Simulation summary

formula, space group, theory, remark, net spin moment [μB per atom]
SrCaSbI, R3m, rev-vdW-DF2, -, 0.00
Lu3HfPt4Sn4, P-62m, r2SCAN, -, 0.00
DyGaI3Br, P2_1/c, r2SCAN+rVV10, 4f moments left out, 0.00
CdInAsS, R3m, HSE06+D3, -, 0.00
pyrochlore Nd2Zr2O7, -, r2SCAN, 4f moments left out, 0.00
Ir2OsTe6, Pnma, r2SCAN, -, 0.00
NaSbS2, R-3m, r2SCAN, -, 0.00
MgAlPS, P3m1, HSE06, -, 0.00
Cu2MnTe2, R-3m, HSE06+D3, -, 0.00
TlSbTeO6, Imma, r2SCAN+rVV10, -, 0.00
BiScO3, Pna2_1, HSE06, -, 0.00
Zr4SiP3, P-6m2, PBEsol, -, 0.00
GdLu3O6, Ibca, r2SCAN, the magnetic order is undecided, 0.70
Ba4Cu4Sn19, I-43m, r2SCAN+rVV10, -, 0.00
Lu2FeCo3, P4_332, r2SCAN, -, 0.95
Hf2ReCu, Fm-3m, r2SCAN, -, 0.00
CoTi6N4, Cmcm, r2SCAN, the magnetic order is undecided, 0.05
Ba2Te7O16, C2, PBE0, -, 0.00
MgAl2Ge2, P-3m1, r2SCAN+rVV10, -, 0.00
KTl5O3, P31m, r2SCAN, -, 0.00
OsSi, Pm-3m, r2SCAN, -, 0.00
Ni3In2Ga, P6/mmm, r2SCAN, -, 0.00
Ag5Sb2, R-3m, rev-vdW-DF2, -, 0.00
CaPtSn, F-43m, r2SCAN, -, 0.00
PtBe5, F-43m, r2SCAN, -, 0.00
Sr4HgSi, I4mm, r2SCAN, the magnetic order is undecided, 0.13
NiRhIn2, Fm-3m, r2SCAN+rVV10, -, 0.00
Mg4W3Mo3O16, P3m1, r2SCAN, -, 0.00
Pa4Ru7As6, Im-3m, r2SCAN, -, 0.00
HgNiO2, R-3m, r2SCAN+U, -, 0.00
Zn2PtO4, Cmmm, r2SCAN, -, 0.00
CdAs, Pbca, r2SCAN+rVV10, -, 0.00